{"formula": "orthorhombic C4Hf2TaV", "sg": "Cmmm, no. 65", "xc": "DFT (r2SCAN)", "D_calc [g/cm^3]": 11.72, "mean NN distance [Å]": 2.229, "unit-cell parameter a [Å]": 6.347, "b lattice parameter [Å]": 8.938, "cell parameter along the c axis [Å]": 3.181, "avg. NN distance at the V site (6 neighbors) [Å]": 2.225}
{"formula": "Ga7P2Bi3Sb2", "sg": "R3m", "xc": "DFT (r2SCAN)", "D_calc [g/cm^3]": 6.111, "mean NN distance [Å]": 2.560, "unit-cell parameter a [Å]": 4.269, "cell parameter along the c axis [Å]": 73.38, "avg. NN distance at the Bi site (4 neighbors) [Å]": 2.687}
{"formula": "monoclinic CdMg2Te3", "sg": "Cc, no. 9", "xc": "DFT (r2SCAN)", "D_calc [g/cm^3]": 4.394, "mean NN distance [Å]": 2.804, "unit-cell parameter a [Å]": 7.954, "b lattice parameter [Å]": 13.78, "cell parameter along the c axis [Å]": 7.961, "conventional unit-cell parameter β [deg]": 109.5}
{"formula": "Ca2SrSn2O7", "sg": "I4/mmm", "xc": "DFT (r2SCAN)", "D_calc [g/cm^3]": 5.274, "mean NN distance [Å]": 2.117, "unit-cell parameter a [Å]": 4.038, "avg. NN distance at the Sn site (6 neighbors) [Å]": 2.024}
{"formula": "hexagonal AuBa", "sg": "P6_3/mmc, no. 194", "xc": "DFT (r2SCAN)", "D_calc [g/cm^3]": 7.960, "mean NN distance [Å]": 3.089, "unit-cell parameter a [Å]": 5.389, "cell parameter along the c axis [Å]": 5.545, "avg. NN distance at the Au site (2 neighbors) [Å]": 2.772}
{"formula": "trigonal CTiV", "sg": "P-3m1, no. 164", "case": "2/2 SL", "xc": "DFT-PBEsol", "D_calc [g/cm^3]": 5.273, "mean NN distance [Å]": 2.038, "unit-cell parameter a [Å]": 2.930, "cell parameter along the c axis [Å]": 9.387, "V–neighbour distance averaged over the 3 closest atoms [Å]": 2.009, "Ti–neighbour distance averaged over the 3 closest atoms [Å]": 2.095}
{"formula": "rhombohedral MgS8Si2Zn3", "sg": "R-3m, no. 166", "xc": "DFT (r2SCAN)", "D_calc [g/cm^3]": 3.502, "mean NN distance [Å]": 2.260, "unit-cell parameter a [Å]": 7.116, "cell parameter along the c axis [Å]": 17.29, "Mg–neighbour distance averaged over the 6 closest atoms [Å]": 2.533, "Zn–neighbour distance averaged over the 6 closest atoms [Å]": 2.507}
{"formula": "tetragonal InScSr", "sg": "P4/nmm, no. 129", "xc": "DFT (r2SCAN)", "D_calc [g/cm^3]": 4.230, "mean NN distance [Å]": 3.116, "unit-cell parameter a [Å]": 5.036, "cell parameter along the c axis [Å]": 7.659, "avg. NN distance at the Sr site (9 neighbors) [Å]": 3.669}
{"formula": "monoclinic S3SeTi2", "sg": "Pm, no. 6", "xc": "r2SCAN+rVV10", "D_calc [g/cm^3]": 3.744, "mean NN distance [Å]": 2.435, "unit-cell parameter a [Å]": 5.861, "b lattice parameter [Å]": 3.439, "cell parameter along the c axis [Å]": 5.961, "conventional unit-cell parameter β [deg]": 90.06}
{"formula": "trigonal OSc2", "sg": "P-3m1, no. 164", "xc": "DFT (r2SCAN)", "D_calc [g/cm^3]": 3.764, "mean NN distance [Å]": 2.237, "unit-cell parameter a [Å]": 3.225, "cell parameter along the c axis [Å]": 5.188, "avg. NN distance at the O site (6 neighbors) [Å]": 2.237}
{"formula": "tetragonal La2NiPd", "sg": "P4/mmm, no. 123", "xc": "DFT (r2SCAN)", "D_calc [g/cm^3]": 7.877, "mean NN distance [Å]": 3.095, "unit-cell parameter a [Å]": 3.586, "cell parameter along the c axis [Å]": 7.259, "avg. NN distance at the Ni site (8 neighbors) [Å]": 3.070}
{"formula": "rhombohedral Cu2MgS2", "sg": "R-3m, no. 166", "xc": "hybrid DFT (HSE06)", "D_calc [g/cm^3]": 4.481, "mean NN distance [Å]": 2.426, "unit-cell parameter a [Å]": 3.769, "cell parameter along the c axis [Å]": 19.47, "avg. NN distance at the S site (7 neighbors) [Å]": 2.518}
{"formula": "ZnSiGeO5", "sg": "C2/c", "xc": "DFT (r2SCAN)", "D_calc [g/cm^3]": 4.916, "mean NN distance [Å]": 1.778, "unit-cell parameter a [Å]": 6.995, "b lattice parameter [Å]": 7.969, "cell parameter along the c axis [Å]": 6.834, "conventional unit-cell parameter β [deg]": 119.2}
{"formula": "tetragonal C4Fe4LaSr3", "sg": "I4mm, no. 107", "xc": "DFT-PBEsol", "D_calc [g/cm^3]": 5.376, "mean NN distance [Å]": 2.262, "unit-cell parameter a [Å]": 4.912, "cell parameter along the c axis [Å]": 17.24, "avg. NN distance at the Sr site (13 neighbors) [Å]": 3.194}
{"formula": "hexagonal SiTa", "sg": "P-6m2, no. 187", "xc": "DFT (r2SCAN)", "D_calc [g/cm^3]": 10.93, "mean NN distance [Å]": 2.650, "unit-cell parameter a [Å]": 3.038, "cell parameter along the c axis [Å]": 3.973, "avg. NN distance at the Si site (12 neighbors) [Å]": 2.844}
{"formula": "cubic F6GaY", "sg": "Fm-3m, no. 225", "case": "under biaxial strain of -2% in the (001) plane", "xc": "DFT (r2SCAN)", "D_calc [g/cm^3]": 3.519, "mean NN distance [Å]": 1.896, "d_min(Y–first shell) [Å]": 2.124, "first-shell Y bond distance (max.) [Å]": 2.175, "strain component in the direction normal to (001) [%]": 0.410}